DFT results

r²SCAN gives the 13 O atoms (those within 4 Å of the defect) at an O vacancy (charge 0; the missing O was bonded to 2 In and 1 Zn; nearest metals In at 1.6 Å, In at 1.9 Å, Zn at 3.4 Å, Zn at 3.4 Å and Zn at 3.5 Å) in low-density amorphous structure of InGaZnO$_{4}$ at 5.53 grams per cubic centimetre (remark: not checked against measurements; a learned potential made the glass) a mean O 1s binding energy shift in the initial-state approximation, relative to the same atoms without the defect of 0.11 eV.
TASK predicts that a Si vacancy near the interface of SiO2 on Si(110) (4.7 Å into the Si from interface 1, at a site bonded to 4 Si) (remark: one site in one model; the same calculation in HSE06 missed its lab check) has a thermodynamic transition level ε(0/-1) relative to the Si valence band maximum of 0.55 eV and a thermodynamic transition level ε(-1/-2) relative to the Si valence band maximum of 0.77 eV.
HSE gives substitutional Ir in elemental silicon (zero net charge, N↑ − N↓ = 1) (remark: rough, as its electronic state depends on the k-points) an on-site force constant of Ir along the softest direction of 17.3 eV/Å², an intermediate principal on-site spring constant k$_{mid}$ of iridium of 17.3 eV/Å² and an on-site spring constant k$_{max}$ of iridium in the direction of greatest stiffness of 19.8 eV/Å².
HSE06 on r2SCAN geometries predicts that an O atom (bonded to 1 In, 1 Ga and 2 Zn; 2.80 Å from the defect) at an O vacancy holding one H (charge -1; as H on metal; the missing O was bonded to 2 In and 1 Ga; nearest metals In at 1.9 Å, Ga at 2.1 Å, In at 2.3 Å, Zn at 2.7 Å and Zn at 3.2 Å) in amorphous In-Ga-Zn oxide (In:Ga:Zn = 2:1:1) (remark: such values missed their lab check; a learned potential made the glass; it may ionize in a larger cell; metals trap two of the electrons, and in HSE06 such forms are almost never as stable as charge +1; the sign means little, as η is near 1) has a ¹⁷O QCC (C_Q) of -1.12 MHz.
r²SCAN gives P at the Al position in aluminium nitride (in the q = 0 charge state) a mean QTAIM charge q(N) of 3 atoms 1.8 Å from the centre of the defect of -2.25 e, a Bader atomic charge at a single N site (distance to defect centre: 2.8 Å) of -2.36 e, a mean QTAIM charge q(Al) of 9 atoms 3.1 Å from the centre of the defect of 2.40 e, a Bader atomic charge at a single N site (distance to defect centre: 3.1 Å) of -2.39 e, a Bader atomic charge at a single Al site (distance to defect centre: 3.2 Å) of 2.40 e and a Bader atomic charge at a single Al site (distance to defect centre: 4.8 Å) of 2.42 e.
r²SCAN predicts that the 12 O atoms (those within 4 Å of the defect) at an O vacancy (charge +2; the missing O was bonded to 2 In and 1 Zn; nearest metals In at 2.1 Å, In at 2.4 Å, Zn at 2.7 Å, Ga at 3.1 Å and Zn at 3.4 Å) in a-In–Ga–Zn–O with cation ratio In:Ga:Zn = 2:1:2 (remark: not checked against measurements; a learned potential made the glass; without the cell's charged background, about 0.2 eV higher per unit of positive charge) has a mean O 1s binding energy shift in the initial-state approximation, relative to the same atoms without the defect of 0.33 eV.
r2SCAN+rVV10 predicts that monolayer Ga$_{2}$S$_{3}$ in the α-In$_{2}$Se$_{3}$ structure (relaxed from a polar start, fourfold metal below and sixfold above) (remark: not checked against measurements) has a separation of the two outermost atomic planes of 5.91 Å, a height of the middle anion above the metals' mean of 0.323 Å, a 2D polarization P$_{z}$ (+z upward, normal to the layers) of -14.13 pC/m and an electrostatic potential offset of the upper vacuum from the lower vacuum of -1.596 V.
r2SCAN+rVV10//rev-vdW-DF2 predicts that the reaction WO2(C2H5)Cl* → WO2(C2H4)Cl* + H* on W(110) (remark: the same calculation in rev-vdW-DF2 missed its lab check) has a barrier height from the adsorbed reactant to the transition state of 0.85 eV.
transition-state theory on rev-vdW-DF2//r2SCAN+rVV10 predicts that the reaction SiCl3* + H* → SiCl2* + HCl(g) (elimination from an adsorbed fragment; the group's Cl leaves with the other site's H, and its Si atom bonds to that site) at the two atoms of one dimer (Ge-SiCl3 and Ge-H) on Si(001)-(2×1) with all other surface sites capped by H (2.36 nm² slab cell) (remark: not checked against measurements) has a log10 of k in 1/s for the activated step at a temperature of 400 °C of -4.7, a log10 of k in 1/s for the activated step at a temperature of 600 °C of -0.3, a log10 of k in 1/s for the activated step at a temperature of 800 °C of 2.4 and a log10 of k in 1/s for the activated step at a temperature of 1000 °C of 4.3.
r2SCAN+rVV10//rev-vdW-DF2 predicts that Al(N(CH3)2)2Cl adsorbed on Al/Ni-terminated NiAl(110) (remark: the same calculation in rev-vdW-DF2 missed its lab check) has an adsorbate binding energy (negative = attractive) of -2.87 eV and a ΔE$_{f}$ (vs. Al(s), CH$_{4}$(g), NH$_{3}$(g), HCl(g), H$_{2}$(g)) of -0.23 eV.
harmonic transition-state theory on optB88-vdW//rev-vdW-DF2 gives *NbI$_{5}$ + *SiCl$_{3}$ → *NbI$_{4}$ + *SiCl$_{3}$I on Si-terminated NbSi$_{2}$(10-12) (remark: the same calculation in rev-vdW-DF2 missed its lab check on barriers; the surface itself rearranges; further bonds break past the saddle) a lg(k$_{rev}$/s⁻¹) at 300 °C, site-normalised, unit coverages of 7.2.
optB88-vdW//rev-vdW-DF2 gives the ring-opening step cyclo[CCHCHCHCH]* -> CHCHCHCHC* on the Ru(0001) surface (remark: the same calculation in rev-vdW-DF2 missed its lab check) a barrier height from the adsorbed reactant to the transition state of 0.62 eV.
ωB97M-V//ωB97X-D3(BJ) predicts that gaseous GaMe2(OH) (name: hydroxodimethylgallium) has a proportion of C 2p character in the vertically ionised molecular orbital of 70 %, a proportion of O 2p character in the vertically ionised molecular orbital of 10 %, a proportion of Ga 4p character in the vertically ionised molecular orbital of 7 %, a proportion of H 1s character in the vertically ionised molecular orbital of 5 % and an RMS radius of the vertically ionized orbital of 2.0 Å.
HSE06-D3//r2SCAN+rVV10 gives HfBr4 adsorbed on hydroxylated monoclinic HfO2(-111), with 2.3 terminal OH and 2.3 bridging OH per nm² (coverage 0.76 per nm², intact) (remark: not checked against measurements; at best metastable, as a reacted form is lower in r2SCAN+rVV10; a bond of the surface opens) an electronic adsorption energy ΔE$_{ads}$, exothermic negative of -3.39 eV.
r2SCAN+rVV10 gives a surface Si atom (bonded to 3 Co and Si, and to N of the adsorbate; 1.4 Å below the adsorbate-free surface's top heavy atom) beside adsorbed atomic N on bare CoSi2(111), ending in a Si-Co-Si trilayer (coverage 0.91 per nm²) (remark: a bond of the surface opens) a shortest Si–Co bond length of 2.27 Å, a longest Si–Co bond of 2.28 Å, a r(Si-Si) of 2.53 Å and a Si(surface)-N(adsorbate) bond distance of 1.89 Å.
transition-state theory on HSE06-D3(BJ)//r2SCAN+rVV10 predicts that the reaction Mo(CO)6 → Mo(CO)5* + CO at a full inhibitor layer of HCOOH (bound by HCOOH + OH* → CHO2* + H2O; 4.5 per nm²) on amorphous Al2O3 with 7.2 OH per nm² (1.11 nm² cell, gas at 10 Pa) (remark: not checked against measurements; from a constrained structure, not a true saddle; one patch of a glass that a learned potential made; the slab has a lower form; with estimated vibrations) has a log10 of the net rate per site in s⁻¹ at 150 °C, ignoring competing reactions of -21.6, a log10 of the net rate per site in s⁻¹ at 250 °C, ignoring competing reactions of -17.4 and a log10 of the net rate per site in s⁻¹ at 350 °C, ignoring competing reactions of -14.6.
r2SCAN+rVV10//rev-vdW-DF2 gives CH$_{3}$NH$_{2}$* → CH$_{3}$NH* + H* on Si-terminated HfSi(210) (b < c < a) (remark: the same calculation in rev-vdW-DF2 missed its lab check) a barrier height from the adsorbed reactant to the transition state of 1.22 eV and an apparent activation energy relative to the gas-phase reactant of -0.39 eV.
a collision-limit estimate on ωB97M(2)//PBE0-D3(BJ) predicts that the gas-phase reaction MoCp(CO)2(NO) → MoCp(CO)2 + NO (remark: not checked against measurements; a ground state's spin is unsure) has an upper-limit estimate of log10(k$_{∞}$ / s⁻¹) at T = 200 °C of -20.6, an upper-limit estimate of log10(k$_{∞}$ / s⁻¹) at T = 300 °C of -13.7 and an upper-limit estimate of log10(k$_{∞}$ / s⁻¹) at T = 400 °C of -8.8.
HSE predicts that Li/Al co-substituted wurtzite ZnO with cation-site fractions of 25% Li and 25% Al (fully relaxed, single Zn$_{24}$Li$_{12}$Al$_{12}$O$_{48}$ SQS) (remark: not checked against measurements) has a longitudinal bulk acoustic wave velocity along the c axis, open circuit of 6.71 km s⁻¹.
RPBE//rev-vdW-DF2 gives CH$_{3}$NHC* → CH$_{3}$NC* + H* on Ir(111) a barrier height from the adsorbed reactant to the transition state of 1.46 eV.
transition-state theory on ωB97M-V//r2SCAN+rVV10 with a CCSD(T) cluster correction gives the reaction N-SiH2(NEt2)* + NH3 → N-SiH2(NH2)* + HNEt2 (co-reactant's ligand exchange; following N-H* + SiH2(NEt2)2 → N-SiH2(NEt2)* + HNEt2; the grafted Si is bonded to one NH of the surface) on β-Si$_{3}$N$_{4}$(0001) surface with 6.0 NH$_{2}$/nm² and 6.0 NH/nm² (1.50 nm² slab cell) (remark: r2SCAN+rVV10 missed its lab check on barriers) a log10 of the rate constant in s⁻¹ from the adsorbed state at 300 °C of -1.5 and a log10 of the rate constant in s⁻¹ from the adsorbed state at 400 °C of 0.5.
LC-ωPBE-D3(BJ)/SMD//B3LYP-D4 gives the aqueous cleavage of the Si-O bond of Si(OH)2-O in the ring Si(OH)2O(SiH2O)3 (a cluster model of SiO2) by HF with H3O⁺ (associative mechanism, 3 additional explicit waters, preformed etchant complex at 1 mol/L) (remark: this method missed its lab check) an overall free-energy barrier ΔG‡ (25 °C, largest climb from the reactants or any earlier minimum) of 64.7 kJ mol⁻¹ and a log10 of the Eyring rate constant per bond (s⁻¹) at 25 °C and 1 M preassociated etchant of 1.5.
LDA predicts that HfO$_{2}$, tetragonal, S.G. P42/nmc, cation sites 6.25% Ca and 6.25% Mo (fully relaxed, single Hf$_{28}$Ca$_{2}$Mo$_{2}$O$_{64}$ SQS) (remark: not checked against measurements; the tetragonal cell is distorted, and is tetragonal only on average) has a theoretical E$_{gap}$ (counting any defect levels) of 2.18 eV.
HSE06 on r2SCAN geometries gives W migration by the vacancy mechanism in Mo2N [I41/amd] (on Mo's site, paired with a vacancy of Mo) (remark: not checked against measurements; the host's order may not be its lowest; the perfect host can distort, which makes this less sure; a lower path may be missing; a hybrid on so coarse a k-mesh is unreliable in a metal; activation energies built on it missed their lab check) an E$_{m}$ along [100] of 2.65 eV.